compound	symmetry	system	observed	method	remark	static permittivity
KInSe₂	No. 119	-	-	PBEsol	doubtful	11.6
KZrO₃	No. 12	-	-	PBEsol	-	13.2
CsBr	No. 194	-	CsBr (Pm-3m): static permittivity 6.67	PBEsol	-	5.9
SnZn₄Se₅	No. 44	under biaxial strain of +1% in the (001) plane, other dimensions fixed	-	r2SCAN	-	12.1
Na₂BeS₂	No. 72	-	-	PBEsol	-	9.1
KScO₂	No. 194	-	-	PBEsol	-	16.5
ScCa2BiO6	R3	+2.25% shear strain between [0001] and [11-20]	-	r2SCAN	-	16.4
CaLa₂HfO₆	No. 146	-	-	PBEsol	-	20.7
Rb₃NbSeTe₃	No. 160	(0001)-plane biaxial strain: -1.2%	-	PBEsol	doubtful	9.2
ScAlO3	P21/m	-	-	r2SCAN	-	9.7
Mg3Zn2S3Se2	R3m	on the lattice of Cd3Zn2S3Se2	-	PBEsol	-	8.6
RbCdBiBr₃Cl₃	No. 1	-	-	r2SCAN	-	8.6
NaMgBN₂	No. 119	uniaxial [001] strain of -2.25%	-	PBEsol	-	6.0
InAsO₄	No. 63	-	-	PBEsol	-	10.5
YInGe₂O₇	No. 5	-	-	r2SCAN	-	10.4
Y₂HfZrN₂O₄	No. 5	-	-	r2SCAN	-	49.4